Calculations on an O atom (bonded to 1 In, 1 Ga and 1 Zn; 2.57 Å from the defect) at interstitial H (charge -1; as a hydroxyl; nearest metals Ga at 2.4 Å, In at 2.5 Å, In at 2.8 Å, In at 3.0 Å and In at 3.6 Å) in amorphous InGaZnO_x (In/Ga/Zn molar ratio 3/2/1) with r2SCAN meta-GGA (remark: such values missed their lab check; a learned potential made the glass; it may ionize in a larger cell; metals trap two of the electrons, and in HSE06 such forms are almost never as stable as charge +1) yield a ¹⁷O quadrupolar coupling constant C_Q of 4.89 MHz and an electric field gradient asymmetry parameter of 0.48.
Calculations on the gas-phase adduct of Rh(CH₂CHCH₂)(CO) with HF preceding oxidative addition to form RhH(CH₂CHCH₂)F(CO) (spin-zero state) with ωB97X-D3(BJ) yield a F-H internuclear distance for the bond broken in going from reactants to products of 0.93 angstrom, a Mayer bond index of the F-H bond that the reaction cleaves of 0.93, a r_Rh–F (bond formed during the reaction) of 2.36 angstrom, a Rh–F Mayer BO (bond made in the reaction) of 0.15, a r_Rh–H (bond formed during the reaction) of 2.71 angstrom and a Rh–H Mayer BO (bond made in the reaction) of 0.00.
With r²SCAN on r²SCAN+rVV10 geometries, we obtain for a Cl atom (in CH3Cl2Si; bonded to Si, and to Hf of the surface; one of 2 alike) of reacted SiMeCl3 (split into CH3Cl2Si (on Hf and O) and Cl (on Hf)) on HfO₂(1̄11) (monoclinic, clean surface) (coverage 0.76 × 10¹⁴ cm⁻²) (remark: other products may be lower) an atoms-in-molecules (AIM) charge on Cl in the ground state of -0.74 e, a Cl Bader charge (core-hole state, incl. hole charge) of 0.00 e, an adsorbate's uptake of Bader electrons in response to core ionisation (overstates the charge transfer) of 0.17 and a full span of initial-state Cl 2p3/2 XPS shifts within the set of like atoms (highest − lowest) of 0.06 eV.
With optB88-vdW//rev-vdW-DF2, we obtain for the reaction SiH2Cl2* → SiHCl2* + H* on Si-terminated Mo3Si(110) precovered with 17.0 O per nm² (1.35 nm² cell) (remark: the same calculation in rev-vdW-DF2 missed its lab check on clean surfaces' barriers; the layer has a lower arrangement that the search missed; the barrier may be too high, as the path starts above the reactants' lowest state; the surface itself rearranges; counts from the reactant's rearranged layer; the top may be too high, as its layer is in a higher form than the reactant's; the search may have missed a lower arrangement of the layer; may include a further rebuilding of the surface) a transition-state energy relative to the gas-phase reactant of 5.92 eV.
With rev-vdW-DF2, we obtain for adsorbed Hf(CH₃O)(CH₃) on Hf/N-terminated HfN(100) a C–O bond distance in the adsorbate of 1.42 angstrom.
Calculations on a C atom (bonded to H and 2 C; one of 2 alike) of intact adsorbed thiophene on clean Ge(100)-p(2×2) surface with asymmetric dimers (coverage 0.78 × 10¹⁴ cm⁻²) with r²SCAN ΔSCF on r²SCAN+rVV10 geometries (remark: not checked against measurements) yield an initial-state part of the C 1s shift (relative to C bonded to H and 2 C in gaseous thiophene) of 0.80 eV.
With BEEF-vdW on rev-vdW-DF2 geometries, we obtain for an ordered monolayer of the thiol C7H8S (R-SH → RS* + H*, R = benzyl, H* on a surface anion) on bare AlN(10-10) (4.32 molecules per nm², 2 per cell) (remark: this kind of calculation missed its lab check; such changes were mostly too negative) a ΔWF upon coating (vacuum-level offset, band bending not included) of -0.20 eV.
With rev-vdW-DF2, we obtain for the reaction Al(CH3)(Cp)* → Al(Cp)* + CH3* on Al/Ru-terminated RuAl(110) a length of the breaking Al-C bond in the transition state of 2.51 angstrom, a transition-state imaginary-mode wavenumber with immobile slab atoms, sign dropped of 155 1/cm, a net charge on the adsorbate at the saddle point (Bader partitioning) of 0.14 e and a ΔZPE‡ (forward) of -0.02 eV.